Al2Sn4O11 (space group P-1) by HSE06+D3(BJ) → average electron effective mass 0.32 m₀
ordered In$_{0.25}$Al$_{0.75}$Sb (space group P$\bar{4}$m2, tetragonal), on the lattice of GaAl3Sb4 by SCAN → average electron effective mass 0.33 m₀